Simulation summary

| Formula | Case | Method | Remark | Transition level above the valence band top at a hydrostatic volume change of -1.5% (0/-1) [eV] | Transition level above the valence band top at a hydrostatic volume change of +1.5% (0/-1) [eV] | Transition level above the valence band top at -2% biaxial strain in the (001) plane in the most favourable orientation (0/-1) [eV] | Transition level above the valence band top at +2% biaxial strain in the (001) plane in the most favourable orientation (0/-1) [eV] | Transition level above the valence band top at -1% strain under uniaxial stress along [110] in the most favourable orientation (0/-1) [eV] | Transition level above the valence band top at +1% strain under uniaxial stress along [110] in the most favourable orientation (0/-1) [eV] |
|---|---|---|---|---|---|---|---|---|---|
| bixbyite yttrium sesquioxide | defect pair of a Hf substitutional on Y and an O-site vacancy, lowest-energy configuration for each charge state | HSE06 | the supercell may bias an open shell's anisotropy; not checked against measurements | 5.425 | 5.295 | 5.427 | 5.202 | 5.358 | 5.328 |